formula & case & theory & remark & result \\
\hline
dried amorphous SiO2 substrate with exposed, strained silicon sites and 1.4 × 10¹⁴ free OH groups per cm² & C atom (bonded to 3 H and Si; C-Si 1.86 Å; one of 2 alike) of intact adsorbed SiMe3(NMe2), at a coverage of 0.69/nm² & PBEsol ΔSCF on r²SCAN+rVV10 geometries & not checked against measurements; one small patch, and a learned potential made the glass; the surface is metastable, as it has a lower form & ΔBE(C 1s) vs. C bonded to 3 H and 1 Si in Me3SiNMe2(g) 0.76 eV \\
H/Si(111) (1 ML, one H on each top Si) & C atom (in C5H9O2; bonded to 3 H and C; one of 2 alike) of reacted acetylacetone (enol) (turned into C5H9O2 (with H from the slab, on Si)), at a coverage of 0.87/nm² & PBEsol ΔSCF on r²SCAN+rVV10 geometries & not checked against measurements; other products may be lower & shift in carbon 1s binding energy from that of carbon bonded to 3 H and one C and lying 1.50 Å from its heavy neighbour in gaseous acetylacetone (Hacac) -1.52 eV \\
0.5 ML O(3-fold hollow)/Mo(110)-(2×1) & C atom (bonded to 4 C) of intact adsorbed tBuCOOH, at a coverage of 0.89/nm² & r²SCAN ΔSCF on r²SCAN+rVV10 geometries & not checked against measurements; the hole is probably overscreened in this small cell & core-level C 1s binding-energy shift (relative to C bonded to 4 C in gaseous tBuCOOH, after adding the adsorbate-free surface's work function) -0.33 eV; final-state (screening) part of the C 1s shift (relative to C bonded to 4 C in gaseous tBuCOOH, after adding the adsorbate-free surface's work function) -1.55 eV \\
Ru(0001) fully covered with fcc-site H & C atom (bonded to H and 2 N; C-N 1.32 to 1.34 Å) of intact adsorbed 1,2,4-triazole, at a coverage of 0.99/nm² & RPBE ΔSCF on r²SCAN+rVV10 geometries & not checked against measurements; a charge-transfer final state, so the main line may lie higher & core-level C 1s binding-energy shift (relative to C bonded to H and 2 N in gaseous triazole, 1.32 and 1.34 Å from its heavy neighbours, after adding the adsorbate-free surface's work function) -1.47 eV \\
bare TiN(100) & C atom (bonded to 3 H and C) of intact adsorbed butanal, coverage 0.86 per nm² & r²SCAN ΔSCF on r²SCAN+rVV10 geometries & not checked against measurements; the hole is probably overscreened in this small cell; a charge-transfer final state, so the main line may lie higher & core-level C 1s binding-energy shift (relative to C bonded to 3 H and C in gaseous butanal, after adding the adsorbate-free surface's work function) -2.00 eV; final-state (screening) part of the C 1s shift (relative to C bonded to 3 H and C in gaseous butanal, after adding the adsorbate-free surface's work function) -1.46 eV \\
monoclinic HfO2(-111) hydroxylated to 2.3 bridged and 2.3 terminal OH groups/nm² & C atom (bonded to 2 H, O and C) of intact adsorbed BuOH, at a coverage of 0.76/nm² & PBEsol ΔSCF on r²SCAN+rVV10 geometries & not checked against measurements & core-level C 1s binding-energy shift (relative to C bonded to 2 H, O and C in gaseous BuOH) -0.34 eV \\
clean α-Al2O3(0001) & C atom (bonded to 3 H and N; C-N 1.45 Å) of intact adsorbed ZrCp(NMe2)3, at a coverage of 0.73/nm² & PBEsol ΔSCF on r²SCAN+rVV10 geometries & not checked against measurements; partly dissociated, with a bond stretched by over 18%; at best metastable, as a reacted form is lower & carbon 1s binding energy minus that of carbon bonded to 3 hydrogen atoms and one nitrogen atom in gaseous ZrCp(NMe2)3 0.20 eV \\
Si3N4(0001) (β phase, NH2: 6.0 nm⁻², NH: 6.0 nm⁻²) & C atom (in C13H17HfO; bonded to 3 H and O) of the adsorbed product of the step N-H* + Hf(MeCp)2Me(OMe) → N-Hf(MeCp)2(OMe)* + CH4, at a coverage of 0.67/nm² & PBEsol ΔSCF on r²SCAN+rVV10 geometries & not checked against measurements; the product may have lower forms & core-level C 1s binding-energy shift (relative to C bonded to 3 H and O in gaseous Hf(MeCp)2Me(OMe)) -0.94 eV \\